AlB5N6 in P3m1 | r2SCAN meta-GGA | a-axis lattice constant 2.645 Å | lattice parameter c 13.14 Å | density 3.442 g/cm³ | average nearest-neighbor distance ⟨d$_{NN}$⟩ 1.576 Å | minimum first-shell coordination distance d$_{min}$ of N 1.529 Å | longest N–neighbour distance in the first coordination sphere 1.618 Å
Hf2FeSi in I-4m2 | r2SCAN meta-GGA (remark: doubtful: the cells may be in different spin or electronic states, so their differences needn't come from the stated change) | volume per atom 16.5 Å^3/atom
Co2 Ga3 In1 Y4 in Cm, No. 8 | r2SCAN meta-GGA (remark: doubtful) | a-axis lattice constant 10.85 Å | unit-cell edge length b 3.987 Å | lattice parameter c 10.69 Å | longest Co–neighbour distance in the first coordination sphere 3.087 Å
Cd2 Mg1 O5 Zn2 in P1, No. 1, -3% biaxial strain in the (001) plane | DFT (PBEsol) (remark: doubtful: it relaxed to a cell whose proportions differ from the given one's by over 8%) | electron effective mass m* 0.11 m₀